Simulation summary

outward diffusion of Cl at the Co/Si-terminated CoSi2(110) surface, 1.2 Cl atoms/nm², from its most stable site up to 2.15 Å deep to that on the surface
functional: r2SCAN+rVV10 on rescaled rev-vdW-DF2 geometries
remark: not checked against measurements; metastable, as a structure with a displaced host atom lies over 1 eV lower; a lower route may have been missed; the saddle leads to a state with a displaced host atom; not the effective barrier, as the route passes a lower minimum that would trap the atom
energy of the saddle point relative to the starting site (without zero-point energy): -0.01 eV

outward diffusion of F at the Si/Ti-terminated TiSi(210) surface, axes b < c < a, the most weakly bound atom of an adsorbed layer of 10.3 F atoms/nm² (10 per cell), with the others left on the surface, from its most stable site up to 2.15 Å deep to that on the surface
functional: RPBE on rescaled rev-vdW-DF2 geometries
remark: not checked against measurements; metastable, as a structure with a displaced host atom lies over 1 eV lower; not the effective barrier, as the route passes a lower minimum that would trap the atom
energy of the saddle point relative to the starting site (without zero-point energy): 0.04 eV

outward diffusion of C at the Si-terminated NiSi2(111) surface, 2.0 C atoms/nm², from its most stable site 2.58 to 5.16 Å deep to that up to 2.58 Å deep
functional: BEEF-vdW on rescaled rev-vdW-DF2 geometries
remark: not checked against measurements; a whole plane shifted sideways, so it may depend on the slab's size; not the effective barrier, as the route passes a lower minimum that would trap the atom
energy of the saddle point relative to the starting site (without zero-point energy): 0.47 eV

O diffusing outward at the Ir(111) surface, 5.2 O/nm² adlayer (3/cell), weakest-bound atom, 2.15–4.3 Å deep → subsurface ≤ 2.15 Å deep, most stable site of each range, rest on the surface
functional: BEEF-vdW on rescaled rev-vdW-DF2 geometries
remark: not checked against measurements; not the effective barrier, as the route passes a lower minimum that would trap the atom
energy of the saddle point relative to the starting site (without zero-point energy): 1.74 eV

inward H diffusion at Ru(101̄1), weakest-bound H_ads of 10 per cell (15.1 atoms nm⁻²), starting in the first 2.15 Å below the surface and ending 2.15–4.3 Å below it, both at minimum-energy sites, coadsorbates staying on the surface
functional: RPBE on rescaled rev-vdW-DF2 geometries
remark: not checked against measurements; not the effective barrier, as the route passes a lower minimum that would trap the atom
energy of the saddle point relative to the starting site (without zero-point energy): 0.47 eV

outward nitrogen transport at the TiSi₂(111) surface (C54 phase, Si termination), axes a < b < c, 1.5 N atoms/nm², from its most stable site 2.15 to 4.3 Å deep to that up to 2.15 Å deep
functional: r2SCAN+rVV10 on rescaled rev-vdW-DF2 geometries
remark: not checked against measurements; the clean surface is partly reconstructed; not the effective barrier, as the route passes a lower minimum that would trap the atom
energy of the saddle point relative to the starting site (without zero-point energy): 0.57 eV

S diffusing outward at the Mo(111) surface, S at 1.9 atoms/nm², initial state the most stable site 2.15–4.3 Å beneath the surface, final state the most stable surface site
functional: RPBE on rescaled rev-vdW-DF2 geometries
remark: not checked against measurements; metastable, as a structure with a displaced host atom lies over 1 eV lower; the saddle leads to a state with a displaced host atom; not the effective barrier, as the route passes a lower minimum that would trap the atom
energy of the saddle point relative to the starting site (without zero-point energy): 0.61 eV

outdiffusion of atomic sulfur at the aluminum/cobalt-terminated CoAl(110) surface, S at 1.5 atoms/nm², initial state the most stable site 2.15–4.3 Å beneath the surface, final state the most stable surface site
functional: rev-vdW-DF2
remark: not checked against measurements; magnetic, but relaxed without spin; metastable, as a structure with a displaced host atom lies lower; the saddle leads to a state with a displaced host atom; not the effective barrier, as the route passes a lower minimum that would trap the atom
energy of the saddle point relative to the starting site (without zero-point energy): 1.37 eV